DFT results

Task: estimate the BLYP result for Y3Ni2AuAl3 [P-62m].
Answer: electronic density of states near the Fermi level (within about 0.2 eV) 0.742 states/eV per atom

Task: estimate the LDA result for D03 Cu₃Al ((110) plane strained biaxially by +0.75%).
Answer: electronic density of states near the Fermi level (within about 0.2 eV) 0.266 states/eV per atom and average electron speed at the Fermi level 11.87 10⁵ m/s

Task: estimate the mBEEF result for YRh₂Al₂ [I4/mmm].
Answer: electronic density of states near the Fermi level (within about 0.2 eV) 0.490 states/eV per atom

Q: What does HSE06 give for Zr3TiS [Pm-3m]?
A: The electronic density of states near the Fermi level (within about 0.2 eV) is 0.473 states/eV per atom.

Task: estimate the PBEsol result for HfMoN2 [P4/mmm].
Answer: electronic density of states near the Fermi level (within about 0.2 eV) 0.623 states/eV per atom and average electron speed at the Fermi level 5.110 10⁵ m/s

Q: What does PBEsol give for TiTaRe4 [F-43m] (on the lattice of TiTaCr4)?
A: The electronic density of states near the Fermi level (within about 0.2 eV) is 0.870 states/eV per atom.

Q: What does PBEsol give for Ti₃Ga [I4/mmm] ((001) plane strained biaxially by +1%)?
A: The electronic density of states near the Fermi level (within about 0.2 eV) is 0.964 states/eV per atom, the average electron speed at the Fermi level is 2.469 10⁵ m/s, the total energy per atom referenced to zero strain is 1.793 meV per atom and the mean in-plane stress σ∥ (positive = tensile) is 2.072 GPa.

Q: What does TM give for Rh₃Ni₅ [Cmmm]?
A: The electronic density of states near the Fermi level (within about 0.2 eV) is 1.496 states/eV per atom, the spin polarisation of the electronic states near the Fermi level is -30.64 % and the largest local spin magnetic moment μ_spin is 0.781 μ_B.